Computed values

rev-vdW-DF2 predicts that a rhombohedral Sr-Zn-In compound SrZn₂In(112̄0) slab (R3m, #160) (8.8 Å thick film) has an electron work function of 3.66 eV.
hybrid DFT (HSE06) predicts that an orthorhombic disodium peroxide(010) slab (Immm, #71) (14.5 Å thick film) has a mean nearest-neighbour distance of 1.891 Å, a z_max − z_min of the slab's atomic positions of 13.31 Å and a minimum distance between any two atoms of 1.494 Å.
DFT-PBEsol gives a hexagonal cadmium monoxide(0001) slab (P6₃/mmc, #194) (11.8 Å thick film) a CBM depth below vacuum of 5.08 eV.
TASK gives an isolated sheet of copper vanadium fluoride (CuV₂F₁₂) a highest spin magnetic moment among all atomic sites of 0.792 μB.
hybrid DFT (HSE06) gives Pb2SnTeSe2 (Cm) a calculated band gap of 0.59 eV.
DFT (r2SCAN) predicts that neutral Vac_La in orthorhombic lanthanum germanide (LaGe₅) (Immm, #71) (Ge-rich limit, 24-atom supercell) has an E_form of 2.94 eV.
WC predicts that tetragonal palladium silver antimonide (PdAgSb₄) (P4/mmm, #123) has a near-Fermi-level density of states (DOS, window half-width ≈ 0.4 eV) of 0.419 states/eV per atom.
DFT (r2SCAN) gives neutral Vac_Zr (next to 3 Mg, 12 Ni and 1 Zr) in monoclinic Mg-Zr-Ni compound MgZr₃Ni₈ (Cm, #8) (pure-element reservoirs, 36-atom supercell) an E_form of 1.87 eV.